First-principles data

HSE06 gives a (110)-oriented 3C-SiC surface (H-capped slab of thickness 6.2 Å) an IP of 5.82 eV. PBE gives CdLi$_{2}$Cl$_{4}$ (Fd$\bar{3}$m, #227) an E$_{form}$ of -1.52 eV per atom. PBE+D3(BJ) predicts that NbNaCl$_{6}$ (P2$_{1}$/c, #14) has an average interlayer spacing of 9.441 Å. LDA predicts that substitutional cadmium on the aluminum site in AlCu$_{6}$Ir (R$\bar{3}$m, #166) (1 in every 4 substituted) has a substitution energy of 1.06 eV. PBE+D3(BJ) gives a (110)-oriented rock-salt BaS surface (film thickness 9.1 Å) (remark: doubtful: it includes the strain energy of another functional's geometry) a surface formation energy of 0.83 J/m2. PBE+D3(BJ) gives substitutional arsenic on the sulfur site in MoTaS$_{2}$Se$_{2}$ (P$\bar{6}$m2, #187) (1 in every 8 substituted) an electronic density of states near the Fermi level (within about 0.4 eV) of 0.414 states/eV per atom. PBEsol predicts that NiCoRuVSi$_{8}$ (Cm, #8) has an electronic density of states near the Fermi level (within about 0.4 eV) of 0.362 states/eV per atom and a formation energy referenced to the C2/m phases of Ru$_{2}$CoNiSi$_{8}$ and V$_{2}$CoNiSi$_{8}$ of 16.30 meV/atom. PBEsol gives a neutral arsenic interstitial in rock-salt ScAs (Fm$\bar{3}$m, #225) (supercell of 32 atoms, under arsenic-rich conditions) a formation enthalpy of 4.03 eV. PBE predicts that a (100)-oriented Ni$_{2}$PI surface (Pmn2$_{1}$, #31) (film thickness 5.2 Å) has a surface formation energy of 0.25 J/m2. LDA predicts that a (0001)-oriented rh-In$_{2}$O$_{3}$ surface (film thickness 12.1 Å) has a surface formation energy of 1.47 J/m2. PBE+D3(BJ) predicts that a nanosheet of Hg$_{2}$SiO$_{4}$ (Fddd, #70) (1L nanosheet) has an E$_{form}$ of -1.17 eV per atom. PBE predicts that substitutional lead on the tin site in SnCu$_{2}$Mg (P6$_{3}$/mmc, #194) (1 in every 6 substituted) has a lattice parameter a of 4.512 Å, a cell length c of 7.816 Å, an average bond length at the dopant site (14 nearest neighbors) of 3.046 Å and a lattice volume change on a per-atom basis of 1.426 %.